hybrid DFT (HSE06) predicts that a substitutional S impurity at the O site paired with a substitutional Ba impurity at the Hf site in baddeleyite-type hafnium oxide (charge -1, spin 1/2, on the O site with 3 Hf at a mean 2.08 Å, about C1 symmetry, nucleus: Hf with 7 O at 2.05 to 2.24 Å and 1 S at 2.71 Å, 2.71 Å from the atom with the most spin) (remark: this charge is never the stable one; the isotropic part lacks core polarization) has a principal ¹⁷⁷Hf hyperfine value (smallest in size) of -10.8 MHz, a principal ¹⁷⁷Hf hyperfine value (middle in size) of -11.5 MHz and a principal ¹⁷⁷Hf hyperfine value (largest in size) of -12.1 MHz.